First-principles data

According to PET-OMat-S (machine-learned potential), WPt5Zn4 (P4/mmm) has an enthalpy of formation of -0.49 eV/atom.
According to r2SCAN-L, Mo₂STe₂Se (Pm, #6) (remark: doubtful: it includes the strain energy of another functional's geometry) has an enthalpy of formation of -0.55 eV/atom.
According to r2SCAN+SOC, Mg₆RhAg₂ (P3̄m1, #164) has an enthalpy of formation of -0.19 eV/atom.
According to HSE06, triclinic bismuth tantalate has an enthalpy of formation of -2.25 eV/atom.